hcp Lu, under an applied pressure of 8 GPa | GGA-PBEsol | resistivity times mean free path, ρλ (along c) 5.309 10⁻¹⁶ Ω m²
anti-rutile Ti2N | GGA-PBEsol | resistivity times mean free path, ρλ (along c) 7.423 10⁻¹⁶ Ω m²
L12 TiPd3, under uniaxial strain of -0.8% in the [001] direction | GGA-PBEsol | resistivity times mean free path, ρλ (along c) 31.96 10⁻¹⁶ Ω m² | energy relative to the unstrained cell 0.510 meV/atom | uniaxial stress, positive in tension -1.473 GPa
Ni3CdN in Pm-3m, +3% biaxial strain in the (001) plane | GGA-PBEsol | resistivity times mean free path, ρλ (along c) 11.90 10⁻¹⁶ Ω m² | energy relative to the unstrained cell 19.79 meV/atom | mean in-plane stress, positive in tension 8.972 GPa
Hf2VCN2 in P3m1, No. 156 | r2SCAN meta-GGA | resistivity times mean free path, ρλ (along c) 33.80 10⁻¹⁶ Ω m²
alpha-Mg, +0.5% (0001) biaxial strain | PBE+D3 | resistivity times mean free path, ρλ (along c) 9.127 10⁻¹⁶ Ω m² | energy relative to the unstrained cell 0.328 meV/atom | mean in-plane stress, positive in tension 0.427 GPa
RhPtAgAl3 in P4mm, No. 99 | GGA-PBEsol | resistivity times mean free path, ρλ (along c) 22.38 10⁻¹⁶ Ω m²
TaP in P63/mmc, No. 194 | r2SCAN meta-GGA | resistivity times mean free path, ρλ (along c) 19.39 10⁻¹⁶ Ω m²
IrO2 in P42/mnm, at 1.5 GPa | GGA-PBEsol | resistivity times mean free path, ρλ (along c) 15.46 10⁻¹⁶ Ω m²
B2 ZrRu in Pm-3m, +1.5% biaxial strain in the (001) plane | GGA-PBEsol | resistivity times mean free path, ρλ (along c) 16.25 10⁻¹⁶ Ω m² | energy relative to the unstrained cell 8.502 meV/atom | mean in-plane stress, positive in tension 5.473 GPa
LaIrSi3 in I4mm, -1% biaxial strain in the (001) plane | GGA-PBEsol | resistivity times mean free path, ρλ (along c) 19.36 10⁻¹⁶ Ω m² | energy relative to the unstrained cell 2.600 meV/atom | mean in-plane stress, positive in tension -2.384 GPa
C16 Zr2Ni, with the lattice vectors of Zr2Si | r2SCAN meta-GGA | resistivity times mean free path, ρλ (along c) 18.20 10⁻¹⁶ Ω m²
WMoN in I-4m2, No. 119 | r2SCAN meta-GGA | resistivity times mean free path, ρλ (along c) 10.76 10⁻¹⁶ Ω m²
rock salt TiC in Fm-3m, No. 225, +1.6% equibiaxial strain in (001), other strain components zero | r2SCAN meta-GGA | resistivity times mean free path, ρλ (along c) 23.66 10⁻¹⁶ Ω m² | energy relative to the unstrained cell 10.07 meV/atom | mean in-plane stress, positive in tension 9.565 GPa
NbN in P-62m, No. 189 | GGA-PBEsol | resistivity times mean free path, ρλ (along c) 31.82 10⁻¹⁶ Ω m²
Hf2TaC3 in P-3m1, No. 164 | GGA-PBEsol | resistivity times mean free path, ρλ (along c) 13.31 10⁻¹⁶ Ω m² | shear modulus (Hill average) 214.1 GPa | Young's modulus (Hill average) 513.8 GPa | elastic constant C11 561.5 GPa | elastic constant C12 137.6 GPa | elastic constant C13 157.6 GPa
CaRu2P2 in I4/mmm, No. 139, with the lattice vectors of LaRu2P2 | GGA-PBEsol | resistivity times mean free path, ρλ (along c) 15.21 10⁻¹⁶ Ω m²
hexagonal close-packed La | r2SCAN meta-GGA | resistivity times mean free path, ρλ (along c) 7.118 10⁻¹⁶ Ω m²
β-MoB2 in R-3m, No. 166, +1.5% equibiaxial strain in (0001), other strain components zero | r2SCAN meta-GGA | resistivity times mean free path, ρλ (along c) 7.097 10⁻¹⁶ Ω m² | energy relative to the unstrained cell 8.942 meV/atom | mean in-plane stress, positive in tension 10.01 GPa
Ni3CuIn2 in P-6m2, No. 187, with the lattice vectors of Ni3AgIn2 | r2SCAN meta-GGA | resistivity times mean free path, ρλ (along c) 10.90 10⁻¹⁶ Ω m²
TaNbN2 in P4/mmm, No. 123, with the lattice vectors of TaNbC2 | GGA-PBEsol | resistivity times mean free path, ρλ (along c) 5.237 10⁻¹⁶ Ω m²
CaSn2Sb2 in P-3m1, No. 164, with the lattice vectors of CaZn2Sb2 | r2SCAN meta-GGA | resistivity times mean free path, ρλ (along c) 13.12 10⁻¹⁶ Ω m²
Zr2VCN2 in P3m1, No. 156, with the lattice vectors of Ti2VCN2 | GGA-PBEsol | resistivity times mean free path, ρλ (along c) 9.577 10⁻¹⁶ Ω m²
NbSiAs in P4/nmm, No. 129, +2% (001) biaxial strain | GGA-PBEsol | resistivity times mean free path, ρλ (along c) 43.73 10⁻¹⁶ Ω m² | energy relative to the unstrained cell 13.54 meV/atom | mean in-plane stress, positive in tension 6.491 GPa